Computed values

[r2SCAN+rVV10 with HSE06 band edges] I-42d ZnSnP2(100) on Cmce Bi2TeO6(010): ΔE_v (ZnSnP2 relative to Bi2TeO6) = 2.42 eV, ΔE_c (ZnSnP2 relative to Bi2TeO6) = 1.17 eV
[dielectric-dependent PBE0] SiGe with a B0.5Si0.5N1.17 overlayer (remark: a learned potential made the glass; this method failed its lab check): calculated energy gap of the insulator = 5.280 eV
[r2SCAN] MoSi2 deposited on Si (111): interfacial energy γ = 1.71 J m⁻²
[r2SCAN+rVV10] MgAu (110)/Zr2N2S (0001) (remark: this method failed a lab check: work of separation): interface separation energy = 1.14 J m⁻²
[r2SCAN+rVV10 with HSE06 band edges] GdVO4 (110)/La2Si2O7 (001) junction (remark: 4f levels left out): ΔE_v (GdVO4 relative to La2Si2O7) = -0.53 eV, ΔE_c (GdVO4 relative to La2Si2O7) = -3.02 eV
[r2SCAN with HSE06 band edges] TiSi on Si(111), with segregated Ba (remark: this method failed its lab check): n-SBH = 0.29 eV, p-SBH = 0.83 eV
[HSE06 + SOC] junction between Al0.125Ga0.875As and Al0.625Ga0.375As, (001) orientation, at the in-plane lattice constant of GaAs: ΔE_c (Al0.625Ga0.375As relative to Al0.125Ga0.875As) = 0.227 eV, ΔE_v (Al0.125Ga0.875As relative to Al0.625Ga0.375As) = 0.289 eV, calculated bandgap of Al0.125Ga0.875As = 1.439 eV, calculated bandgap of Al0.625Ga0.375As = 1.955 eV
[r2SCAN+rVV10] Cs (111)/Fe2O3 (0001) (remark: this method failed a lab check: work of separation): interface separation energy = 1.68 J m⁻²